{"compound": "amorphous In-Ga-Zn oxide (In:Ga:Zn = 1:1:2)", "system": "Zn atom (neighbours O at 1.94, 1.95 and 1.99 Å; nearest metal Zn at 2.85 Å; 1.87 Å from the defect) at an O vacancy (charge +1; the missing O was bonded to 1 In, 1 Ga and 2 Zn; nearest metals Zn at 1.9 Å, Zn at 1.9 Å, In at 2.2 Å, Ga at 2.9 Å and Ga at 3.6 Å)", "method": "DFT-r2SCAN", "remark": "a learned potential made the glass; it may ionize in a larger cell; this form is never the stable one in HSE06", "s-like net spin within the atom's PAW radius [electrons]": 0.039, "spin-up minus spin-down p occupancy of the atom's PAW sphere [electrons]": 0.040, "net spin of d character in the atom's projector augmented-wave sphere [electrons]": 0.007}
{"compound": "orthorhombic (oIII, Pca2_1) HfO2 with 3.12% of its oxygen sites left vacant without charge compensation", "system": "stress-free, Hf32O62 cell", "method": "r2SCAN+rVV10", "volume per cation [Å3]": 32.95, "mean polar off-site displacement of the anion sublattice from fluorite [Å]": 0.302}
{"compound": "gaseous C2N2", "system": "name: cyanogen", "method": "CCSD(T)//ωB97X-D3(BJ)", "vertical IP [eV]": 13.67, "ionization energy (adiabatic) [eV]": 13.36, "adiabatic electron affinity [eV]": 0.26}
{"compound": "the reaction 1/2 [NiCl2]2(g) + 5/6 Si3H8(g) → NiSi2(s) + 1/2 SiCl4(g) + 10/3 H2(g)", "method": "RPBE//rev-vdW-DF2", "remark": "this method missed its lab check, putting depositions too far uphill", "reaction energy (electronic) [eV]": -3.13, "reaction free energy at 200 °C with each gas at 1 bar [eV]": -4.12, "reaction free energy at 300 °C with each gas at 1 bar [eV]": -4.30, "reaction free energy at 400 °C with each gas at 1 bar [eV]": -4.48}
{"compound": "interstitial O2 in a-In2O3", "system": "at a site beside a void where it rests at charge 0 as a triplet O2 molecule, with O bonded to In at 2.50 Å, and O bonded to no metal", "method": "HSE06 (relaxed in HSE06)", "remark": "a learned potential made the glass; not checked against measurements, and a related check on crystals missed; one site in one model", "Ec − ε(1-/0) [eV]": 1.08}
{"compound": "interstitial oxygen near the interface between amorphous Al2O3 and the underlying amorphous InGaZn4O7", "system": "0.6 Å into the amorphous InGaZn4O7 from interface 2, bonded to 1 In + 1 O + 1 Zn at charge 0, bonded to 1 Al + 2 In + 1 Zn at charge -2", "method": "DFT-r2SCAN", "remark": "one site in one model; the glass itself may hold the carrier; not converged with the cell's size; the same calculation in HSE06 missed its lab check", "ε(0/-2) − E_VBM, a-InGaZn4O7 [eV]": 0.66}
{"compound": "bare Co(0001)", "system": "MoO2Cl2 adsorbed on a full inhibitor layer of ethanol (bound by EtOH → C2H5O* + ½ H2; 5.4 per nm²), less one molecule per cell,, 1.47 nm² cell", "method": "transition-state theory on rev-vdW-DF2//r2SCAN+rVV10", "remark": "not checked against measurements; the reference layer relaxed to a lower form; with estimated vibrations", "kB T² d ln k_des/dT for molecular desorption at 400 °C [eV]": 1.78, "log10 k_des (k_des in s⁻¹) for desorption of the intact molecule at 250 °C": 0.0, "log10 k_des (k_des in s⁻¹) for desorption of the intact molecule at 400 °C": 3.9, "log10 k_des (k_des in s⁻¹) for desorption of the intact molecule at 550 °C": 6.3}
{"compound": "gaseous dimethyl ether (Me2O)", "system": "C atom (bonded to 3 H and O; one of 2 alike), isolated molecule", "method": "HSE06 ΔSCF on r2SCAN+rVV10 geometries", "EB(C 1s) (E_vac = 0, calibrated to one experimental line) [eV]": 292.26, "EB(C 1s) − EB(C 1s of C bonded to 4 H in gas-phase CH4) [eV]": 1.42}
{"compound": "pseudomorphic Fe on monolayer h-BN", "system": "2 monolayers", "method": "r2SCAN+rVV10", "vacuum level relative to the Fermi level [eV]": 5.20, "d_min between first-ML atoms and substrate N [Å]": 2.17, "net Bader charge per atom of the first layer [e]": 0.15, "top-layer spin magnetic moment per atom (Hirshfeld, absolute value) [μB]": 2.85, "top-layer d-band center, εd − EF [eV]": -1.11}
{"compound": "Si", "space_group": "No. 227", "system": "interstitial silicon atom at a 90° Shockley partial dislocation, Burgers vector 1/6⟨112⟩, line along ⟨110⟩, glide plane (111), core structure: glide set, with the double-period reconstruction, one defect per 15.4 Å of line", "method": "HSE06 on r2SCAN geometries", "remark": "not checked against measurements", "bulk defect level (0/-1) above Ev [eV]": 0.96}
{"compound": "L10 TiAl", "system": "(101) top surface, current in that plane and perpendicular to [010], single crystal with fully diffuse surfaces", "method": "r2SCAN + a Boltzmann size-effect model", "remark": "not checked against measurements; its bulk resistivity comes from a calculation that missed its lab check", "thin-film resistivity at 295 K and 5 nm thickness [μΩ cm]": 33.9, "thin-film resistivity at 295 K and 10 nm thickness [μΩ cm]": 27.3, "thin-film resistivity at 295 K and 20 nm thickness [μΩ cm]": 23.9}
{"compound": "SrTiO3", "space_group": "No. 221", "system": "cubic perovskite structure, in tension along [111], other stresses relaxed", "method": "RPBE", "remark": "in r2SCAN the structure is unstable, or nearly so, even before it's strained", "σ_true (tension, ε = 30%) [GPa]": 45.9, "σ_true (tension, ε = 32.5%) [GPa]": 47.4, "σ_true (tension, ε = 35%) [GPa]": 48.6, "σ_true (tension, ε = 37.5%) [GPa]": 49.5, "σ_true (tension, ε = 40%) [GPa]": 50.2, "σ_true (tension, ε = 42.5%) [GPa]": 50.5}
{"compound": "the gas-phase ion-pair formation e⁻ + AlHFCl → AlFCl⁺ + H⁻ + e⁻", "method": "CCSD(T)//ωB97X-D3(BJ)", "remark": "not checked against measurements", "thermochemical onset at 0 K [eV]": 11.09}
{"compound": "amorphous In-Ga-O with In:Ga = 1:2", "system": "O atom (neighbours Ga at 1.88 Å (which has 5 O), Ga at 2.02 Å (6 O), In at 2.17 Å (6 O), In at 2.33 Å (6 O); 2.68 Å from the defect) at an O vacancy (charge +2; the missing O was bonded to 1 In and 2 Ga; nearest metals Ga at 2.1 Å, In at 2.1 Å, Ga at 2.2 Å, Ga at 2.6 Å and Ga at 3.4 Å)", "method": "DFT-r2SCAN", "remark": "not checked against measurements; a learned potential made the glass; includes a lasting rearrangement of the glass; without the cell's charged background, about 0.2 eV higher per unit of positive charge; with the core hole its sign may differ", "initial-state O 1s core-level binding energy shift relative to the O average in the defect-free film [eV]": 0.34, "initial-state ΔBE(O 1s) vs. the same atom without the defect [eV]": 0.88}
{"compound": "clean C54-TiSi2(001)", "system": "reaction hexyne → C6H9* + H* (by C-H scission; hexyne = 3-hexyne), 1.57 nm² cell", "method": "rev-vdW-DF2//r2SCAN+rVV10", "remark": "r2SCAN+rVV10 missed its lab check on barriers; the adsorbed molecule has a nearly broken bond; the slab has a lower form", "surface reaction barrier starting from the adsorbed state [eV]": 0.62}
{"compound": "amorphous indium gallium zinc oxide with an atomic ratio of In:Ga:Zn = 2:1:2", "system": "In atom (neighbours O at 1.99, 2.02, 2.10 and 2.10 Å; nearest metal Zn at 3.17 Å; 3.18 Å from the defect) at interstitial H (charge 0; as H on metal; nearest metals Zn at 1.7 Å, Zn at 2.8 Å, Ga at 2.9 Å, In at 3.2 Å and In at 3.3 Å)", "method": "DFT-r2SCAN", "remark": "a learned potential made the glass; the structure isn't a minimum in HSE06; this method's Ga and In couplings were 30 to 70% too small in two measured radicals; the isotropic part lacks core polarization; this form is never the stable one in HSE06", "¹¹⁵In hyperfine tensor average (Axx + Ayy + Azz)/3 [MHz]": -20.1, "smallest-magnitude principal value of the ¹¹⁵In hyperfine tensor [MHz]": -19.1, "principal hyperfine parameter Aii of ¹¹⁵In (second largest in magnitude) [MHz]": -20.0, "¹¹⁵In hyperfine interaction along the principal axis of strongest coupling [MHz]": -21.2}
{"compound": "a C vacancy near the interface of SiO2 on 4H-SiC(11-20)", "system": "2.2 Å into the 4H-SiC from interface 2, at a site bonded to 4 Si", "method": "HISS", "remark": "one site in one model; one charge is only metastable; the defect moves or rebonds away from this site; a charge may be bound only by the small cell; the same calculation in HSE06 missed its lab check", "Fermi level above the 4H-SiC VBM at which charge states 0 and -1 have equal formation energy [eV]": 4.03}
{"compound": "reduced-density amorphous InGaZnO4 (ρ = 5.24 g cm⁻³)", "system": "O atom (of a hydroxyl; neighbours Ga at 1.88 Å (which has 4 O), Zn at 1.93 Å (4 O); H at 1.005 Å; 1.0 Å from the defect) at interstitial H (charge +1; as a hydroxyl; nearest metals Ga at 2.5 Å, Zn at 2.5 Å, Zn at 2.9 Å, In at 3.1 Å and In at 3.4 Å), 1 eV broadening, energy scale calibrated to ZnO's measured peak", "method": "r2SCAN with a full core hole", "remark": "such values missed their lab check; a learned potential made the glass", "onset energy of the oxygen K-edge NEXAFS spectrum at the 0.25 Mb level [eV]": 533.88, "spectral centroid Ec of the oxygen K-edge absorption in the range 528 to 548 eV [eV]": 539.58, "position of the 1st of 2 absorption peaks at the O K edge [eV]": 536.6, "energy of the 2nd of 2 maxima in the oxygen K-edge X-ray absorption spectrum [eV]": 539.8}
{"compound": "thiophene adsorbed on dried amorphous SiO2, with strained, exposed Si and 1.4 free OH per nm²", "system": "coverage 0.69 per nm², intact", "method": "r2SCAN+rVV10", "remark": "this method missed its lab check; one small patch, and a learned potential made the glass; the surface is metastable, as it has a lower form", "ΔE_ads (negative means binding) [eV]": -0.63}
{"compound": "unmodified copper (100)", "system": "ordered monolayer of the thiol C18H38S (R-SH → RS* + ½ H2, R = octadecyl), 5.26 molecules per nm², 2 per cell", "method": "rev-vdW-DF2", "remark": "this kind of calculation missed its lab check; without the metal adatoms that real thiolates bind; such changes were mostly too negative", "Φ_coated − Φ_uncoated [eV]": -1.83}
{"compound": "Pt on W's site in free-standing monolayer 2H-WSe2", "method": "r2SCAN+rVV10", "favoured charge state q for EF in the middle of the gap [e]": 0.00}
{"compound": "gas-phase dissociative ionization e⁻ + HfI(NMe2)3 → Hf(NMe2)3 + I⁺ + 2 e⁻", "method": "PBE0-D3(BJ)//ωB97X-D3(BJ)", "remark": "not checked against measurements; includes a large, rough spin-orbit shift", "thermochemical onset at 0 K [eV]": 14.62}
{"compound": "amorphous indium gallium zinc oxide with an atomic ratio of In:Ga:Zn = 2:1:3", "system": "In atom (bonded to 6 O; 3.96 Å from the defect) at interstitial H (charge -1; as H on metal; nearest metals Zn at 1.6 Å, Zn at 1.7 Å, In at 2.9 Å, In at 3.1 Å and Zn at 3.3 Å)", "method": "LAK on r2SCAN geometries", "remark": "such values missed their lab check, which had only other elements; a learned potential made the glass; usually not the lowest form at this charge", "¹¹⁵In quadrupole coupling C_Q (eQV_zz/h) [MHz]": 283}
{"compound": "amorphous In-Zn-O with In:Zn = 5:1", "system": "O atom (bonded to 3 In and 1 Zn; 3.26 Å from the defect) at an O vacancy holding two H (charge +2; as one H on metal and a hydroxyl; the missing O was bonded to 4 In and 1 Zn; nearest metals Zn at 2.0 Å, In at 2.3 Å, In at 2.6 Å, In at 2.7 Å and In at 2.8 Å)", "method": "DFT-r2SCAN", "remark": "such values missed their lab check; a learned potential made the glass; the sign means little, as η is near 1", "¹⁷O quadrupolar coupling constant C_Q [MHz]": -1.63, "EFG tensor asymmetry": 0.92}
{"compound": "amorphous indium gallium zinc oxide with an atomic ratio of In:Ga:Zn = 2:1:1", "system": "O atom (bonded to 2 In and 1 Ga; to 3 In and 1 Ga without the defect; 2.69 Å from the defect) at an O vacancy (charge +2; the missing O was bonded to 2 In and 2 Ga; nearest metals In at 2.2 Å, In at 2.5 Å, Ga at 2.5 Å, Ga at 2.6 Å and In at 3.0 Å)", "method": "LAK on r2SCAN geometries", "remark": "such values missed their lab check; a learned potential made the glass; includes a lasting rearrangement of the glass", "¹⁷O quadrupolar coupling constant C_Q [MHz]": 3.18}
{"compound": "interstitial O2 in a-InGaZnO with In:Ga:Zn = 1:2:1", "system": "charge -1, as a superoxide ion, with O bonded to Zn at 2.04 Å, and O bonded to Zn at 2.15 Å", "method": "DFT-r2SCAN", "remark": "a learned potential made the glass", "O–O bond length [Å]": 1.328, "highest harmonic LVM wavenumber of the defect in a rigid host [cm⁻¹]": 1180, "Bader charge averaged over those O atoms [e]": -0.40}
{"compound": "rutile SnO2", "space_group": "No. 136", "system": "Mg_Sn, charge -1, spin 1/2, about Cs symmetry, nucleus: Sn with 6 O at 2.02 to 2.09 Å, 4.78 Å from the atom with the most spin, mean of 2 alike", "method": "r2SCAN on HSE06 geometries", "remark": "the isotropic part lacks core polarization", "¹¹⁹Sn isotropic hyperfine parameter [MHz]": 37.8, "anisotropic part (A∥ − a)/2 of the ¹¹⁹Sn hyperfine interaction [MHz]": -0.73}
{"compound": "free-standing HfO2 slab (parent phase: tetragonal P42/nmc, orientation: (001), cation layers: 6)", "system": "indexed on a 3.6 × 3.6 × 5.2 Å cell, at +1.5% biaxial strain, bare", "method": "one-shot HSE06 on r2SCAN+rVV10 orbitals and geometries", "remark": "not checked against measurements", "energy of the corresponding bulk at the same strain with respect to unstrained monoclinic (P21/c) bulk [meV per cation]": 183.8}
{"compound": "the aqueous oxidation of the Si-Si bond of SiH-Si across the dimer of a nine-atom cage cut from Si(100) and capped with H (a cluster model of silicon) by H2O2", "system": "3 further explicit waters, etchant at 1 mol/L, multistep oxidation", "method": "ωB97M-V/SMD//B3LYP-D4", "remark": "this method missed its lab check", "Gibbs free energy barrier at 25 °C (largest rise from the reactants or any preceding minimum) [kJ/mol]": 120.2, "log10 of the per-bond transition state theory rate in s⁻¹ at 25 °C in 1 M etchant": -8.3, "log_10 of the per-bond second-order Eyring rate constant (M⁻¹ s⁻¹) at 25 °C in the dilute limit": -8.3}
{"compound": "Si0.5Ge0.5(100)-(2×1), with one Cl on each dimer atom", "system": "etch step (*Si)GeCl3 → *SiCl + GeCl2(g) (GeCl2 leaving; once the site has reacted with 2 Cl2), at a site where one Ge atom starts bonded to Cl at 2.17, Cl at 2.17, Cl at 2.17, Si at 2.52 Å, 1.22 nm² cell", "method": "RPBE//r2SCAN+rVV10", "remark": "r2SCAN+rVV10 missed its lab check on desorption; includes the strain of a crowded layer; one random arrangement of the alloy", "energy of reaction with the products at infinite separation [eV]": -1.69, "desorption energy of the gaseous reaction product [eV]": -0.27}
{"compound": "β-ZrF4(100) with one ZrF4 adunit", "system": "reaction Zr(NH3)* + 4 F* → ZrF4(NH3)(g) at the added Zr atom (originally bonded to 6 F), 1.54 nm² cell", "method": "RPBE//r2SCAN+rVV10", "remark": "not checked against measurements", "energy change on desorption of the etch product [eV]": -0.24}
{"compound": "Ru(0001) with 1.0 O per nm² on its terrace", "system": "etch step *RuO2 + *O → RuO3(g) (the Ru is an adatom, and takes O from the terrace), 1.01 nm² cell", "method": "RPBE//r2SCAN+rVV10", "remark": "not checked against measurements; its electronic state is in doubt", "energy of reaction with the products at infinite separation [eV]": 3.76, "reaction energy to the adsorbed products, before desorption [eV]": 1.04, "ΔE_reaction (product adsorbed, most stable form found) [eV]": 0.30}